Simulation summary

| compound | space group | system | functional | remark | result |
|---|---|---|---|---|---|
| Ta₂AlC(0001) [P6₃/mmc]/BN(110) [F4̄3m] interface | - | - | r2SCAN+rVV10 | this method failed a lab check: work of separation | work of separation 3.77 J/m^2 |
| a-BeCaO₂/GaN interface | - | - | r2SCAN with hybrid band edges | a learned potential made the glass | hole injection barrier 1.63 eV |
| Ta₂Hf₂C₃ | R3̄m, no. 166 | - | DFT (r2SCAN) | - | bulk modulus B 256 GPa |
| P63mc BeO(10-10) on Fm-3m LiBr(100) | - | - | r2SCAN+rVV10 with HSE06 band edges | - | valence band offset ΔEv (positive if lower in LiBr) -1.98 eV; conduction band offset ΔEc (positive if lower in LiBr) 1.48 eV |
| cementite-type Pd₃P | - | (010) surface | DFT (r2SCAN) | - | surface energy γ 1.3 J/m^2 |
| film of SrF₂(110) [Fm3̄m] on SiGe(110) [F4̄3m], lattice match 2 | - | - | r2SCAN+rVV10 with HSE06 band edges | - | valence band offset ΔEv (positive if lower in SiGe) -3.68 eV; conduction band offset ΔEc (positive if lower in SiGe) 4.38 eV |
| ZrGe₂(010) [Cmcm]/TiO₂(112) [I4₁/amd] interface | - | - | r2SCAN+rVV10 | - | shortest interatomic distance across the interface 2.04 Å; dipole-induced potential shift at the interface -1.67 eV |
| perovskite-type YRh3B | Pm-3m | - | DFT (r2SCAN) | - | modulus of rigidity 93 GPa; Young modulus 240 GPa |
| Pb/Cd₂SeTe(001) interface | - | - | r2SCAN with HSE06 band edges | this method failed a lab check: a barrier's change between two contacts on one III–V crystal; this method failed a lab check: a barrier's change between two nitrides or other such compounds on Si or Ge | n-type barrier height -0.0548 eV; p-type barrier height 1.15 eV |
| TaN(101̄1) [P6̄2m]/HfO₂(110) [Fm3̄m] interface | - | - | r2SCAN+rVV10 | this method failed a lab check: work of separation | work of separation 2.01 J/m^2 |
| film of CaS(100) [Fm3̄m] on SrN₂O₆(100) [Pa3̄] | - | - | r2SCAN+rVV10 with HSE06 band edges | - | valence band offset ΔEv (positive if lower in SrN₂O₆) 4.40 eV; conduction band offset ΔEc (positive if lower in SrN₂O₆) 2.02 eV |
| P63/mmc Nd(0001) on P63mc AlN(0001)A, fit 2 | - | - | r2SCAN+rVV10 with HSE06 band edges | this method failed a lab check: a barrier's change between two metals on one substrate; 4f levels left out | n-type barrier height 3.00 eV; p-type barrier height 2.64 eV |
| Si₂CN₄(100) [Aea2]/ZnSnAs₂(110) [I4̄2d] interface | - | - | r2SCAN+rVV10 | - | work of separation 1.06 J/m^2; shortest interatomic distance across the interface 1.90 Å; dipole-induced potential shift at the interface 0.878 eV |
| film of CaSe(100) [Fm3̄m] on KAuO₂(010) [Pmmm] | - | - | r2SCAN+rVV10 with HSE06 band edges | - | valence band offset ΔEv (positive if lower in KAuO₂) -0.491 eV; conduction band offset ΔEc (positive if lower in KAuO₂) -0.545 eV |
| In(001) [I4/mmm]/MgTa₂O₆(100) [P4₂/mnm] interface | - | - | r2SCAN+rVV10 | this method failed a lab check: work of separation | work of separation 0.357 J/m^2 |
| Fm-3m AgCl(100) on P-3m1 La2O2S(01-11) | - | - | r2SCAN+rVV10 with HSE06 band edges | - | valence band offset ΔEv (positive if lower in La₂O₂S) 0.257 eV; conduction band offset ΔEc (positive if lower in La₂O₂S) -1.47 eV |
| AlN(101̄0) [P6₃mc] contacted by Ag₃Sn(100) [Pmmn] | - | - | r2SCAN+rVV10 with HSE06 band edges | this method failed a lab check: a barrier's change between two metals on one substrate | n-type barrier height 2.99 eV; p-type barrier height 2.65 eV |
| ZnS(110) [F4̄3m] contacted by RhSi(110) [P2₁3] | - | - | r2SCAN+rVV10 with HSE06 band edges | this method failed a lab check: a barrier's change between two metals on one substrate | n-type barrier height 1.48 eV; p-type barrier height 1.92 eV |
| a-ZrO₂ with a PtRu metal gate | - | - | DFT (r2SCAN) | a learned potential made the glass | work function of the separated electrode 4.95 eV; W_sep (unrelaxed) 1.80 J/m^2 |
| a-ZrO₂ with a HfV metal gate | - | - | r2SCAN with HSE06 band edges | a learned potential made the glass; doubtful | p-type barrier height 4.18 eV |
| ZnS2 | Pa-3 | partner: Ag(001) | DFT (r2SCAN) | - | adhesion work on the Ag(001) surface (r2SCAN meta-GGA) 0.41 J/m^2 |
| ScB₁₂(100) [Fm3̄m]/K₂Se₃(010) [Cmc2₁] interface | - | - | r2SCAN+rVV10 | - | shortest interatomic distance across the interface 2.08 Å; dipole-induced potential shift at the interface -0.0705 eV |
| Fm-3m Au(110) on R-3m BaGeF6(11-20) | - | - | r2SCAN+rVV10 | this method failed a lab check: work of separation | work of separation 0.375 J/m^2 |
| Fm-3m MgS(100) on R-3c Ga2O3(01-12) | - | - | r2SCAN+rVV10 | - | work of separation 1.88 J/m^2; shortest interatomic distance across the interface 2.04 Å; dipole-induced potential shift at the interface -0.512 eV |
| ordered Hg₀.₂₅Cd₀.₅Zn₀.₂₅S | Pmn2₁, no. 31 | carriers: electrons | hybrid DFT (HSE06) | - | HSE06 conduction-band effective mass in the light-mass direction 0.16 m_0; HSE06 electron effective mass along the heaviest direction 0.18 m_0; assured HSE06 electron DOS effective mass 0.16 m_0; electron complexity factor (HSE06) 0.9; assured Nv*K* for electrons (HSE06) 0.9; minimum vertical separation between the two lowest conduction bands near the CBM (HSE06) 1.3 eV |
| Os(0001) coating on C-terminated W₂C(110) | - | - | r2SCAN+rVV10 | - | work of separation 4.11 J/m^2; interfacial work of adhesion (bounded above by 2γ of the metal) 4.11 J/m^2; θc 82.7 deg; separation between the metal and substrate slabs 1.66 Å |
| MnFe3Co2Rh2 | Pn-3m | - | DFT (r2SCAN) | - | maximum magnetic moment on an individual atom 3.65 μ_B; saturation magnetic polarisation Js 2.14 T; modulus of the electron spin polarization P(EF) 6 %; magnetic energy difference ΔE = E_other − EFM (lowest-energy other order) 183 meV per magnetic atom |
| WSi₂/Ge(100) interface | - | - | r2SCAN with HSE06 band edges | this method failed a lab check: a barrier's change between two nitrides or other such compounds on Si or Ge | n-type barrier height 0.671 eV; p-type barrier height -0.0188 eV |
| Be(0001) on LiF(110) (rock salt structure) | - | - | r2SCAN+rVV10 | - | separation between the metal and substrate slabs 2.18 Å |
| Pt(001) coating on Ca-terminated CaZrO₃(010) | - | - | r2SCAN+rVV10 | - | separation between the metal and substrate slabs 2.32 Å |
| Ta₂Te₃(201̄) [C2/m]/NaBr(110) [Fm3̄m] interface | - | - | r2SCAN+rVV10 | this method failed a lab check: work of separation | work of separation 0.215 J/m^2 |
| LaLuO₃/LaInO₃ on a (001) LaInO₃ substrate | - | - | a dielectric-dependent hybrid with spin–orbit coupling | this method failed a lab check: barrier for electrons | conduction band offset ΔEc (positive if lower in LaLuO₃) -2.02 eV |